Computed values

- monoclinic Ag3Al5 (space group No. 10), neutral point defect V(Al) (next to 5 Ag and 7 Al), 32-atom cell: r²SCAN D(E) averaged from about 0.4 eV below to about 0.4 eV above EF 0.315 states/eV per atom
- tetragonal TaTiNb2Zn12 (space group No. 139): BEEF-vdW D(E) averaged from about 0.4 eV below to about 0.4 eV above EF 0.456 states/eV per atom